| formula | space group | functional | remark | result | experiment |
|---|---|---|---|---|---|
| ZrOsAs | P-62m | DFT (r2SCAN) | - | formation energy -0.7 eV per atom | - |
| RhTl | P63/mmc | DFT (r2SCAN) | - | net magnetic moment 0.2 μB per atom | - |
| Zr2Ni2In | P4/mbm | DFT (r2SCAN) | - | formation energy -0.5 eV per atom | - |
| Li3Mn2In3O8 | P-4m2 | r2SCAN+U | - | largest atomic moment 4.23 μB; magnetisation 0.00 T; lead of parallel spins over the best other order -45 meV per magnetic atom | - |
| Si2H6S | P4_2nm | r2SCAN+rVV10 | - | net magnetic moment 0.0 μB per atom | - |
| RbCeTe2 | R-3m | r2SCAN+rVV10 | - | largest atomic moment 1.04 μB; magnetisation 0.00 T; lead of parallel spins over the best other order -1 meV per magnetic atom | - |
| Rb2CuTaS4 | C2 | an optimally tuned hybrid (PBE-based) | - | tuned share of exact exchange at short range 29.5 %; spread of the Wannier function that it's tuned on 2.27 Å² | - |
| Pb2CdF6 | P2_1/c | DFT (PBE) | - | net magnetic moment 0.0 μB per atom | - |
| Nb4RhP | P4/mcc | DFT (r2SCAN) | - | volume 16 Å³ per atom | - |
| BaY2S4 | Cmcm | r2SCAN+rVV10 | - | mass that the first step gives off as S 7.2 % | - |
| Lu2MnO4 | Fd-3m | r2SCAN+U | - | net magnetic moment 0.0 μB per atom | - |
| AsI3 | R-3 | HSE06+D3 | - | calculated least direct gap 2.85 eV; density 5.30 g/cm³; energy above competing phases -75 meV/atom | density 4.73 g/cm³ (hexagonal, 298 K) |
| TaBe4C3 | R-3m | DFT (r2SCAN) | - | density 6.69 g/cm³; energy above competing phases 24 meV/atom; cohesive energy 6.11 eV/atom; states at Fermi level 0.11 per eV per atom | - |
| Li3FeAl2O6 | C2/m | r2SCAN+U | the magnetic order is undecided | largest atomic moment 3.99 μB; magnetisation 0.00 T; lead of parallel spins over the best other order 0.0 meV per magnetic atom | - |
| K3YIr2O9 | P6_3/mmc | DFT (r2SCAN) | - | net magnetic moment 0.0 μB per atom | - |
| Mg2Mn2CrO8 | C2/m | r2SCAN+U | - | volume 11 Å³ per atom | - |
| Mn2F5 | C2/m | r2SCAN+U | - | largest atomic moment 4.12 μB; magnetisation 0.00 T; lead of parallel spins over the best other order -3 meV per magnetic atom | - |
| Ca2TiO4 | Pnma | r2SCANh | - | volume 15 Å³ per atom | - |
| RbAu3Se2 | P-3m1 | r2SCAN+rVV10 | - | net magnetic moment 0.0 μB per atom | - |
| KCo3O6 | C2 | r2SCAN+U | - | volume 13 Å³ per atom | - |
| NaSi2BO6 | C2 | hybrid DFT (HSE06) | - | calculated band gap 6.9 eV | - |
| matlockite-type SrIF | - | r2SCAN+U, at the ground state's structure | - | estimated depth of Eu²⁺'s 5d level below the conduction band 1.19 eV | - |
| GdNi4B | P6/mmm | DFT (r2SCAN) | - | largest atomic moment 7.06 μB; magnetisation 1.11 T; size of the spin polarisation at Fermi level 8 %; lead of parallel spins over the best other order 7 meV per magnetic atom | saturation moment per atom 1.07 μB |
| Cs2NaMoF6 | Fm-3m | r2SCAN+U | - | bulk modulus 42 GPa; shear modulus 22 GPa; Young's modulus 56 GPa | - |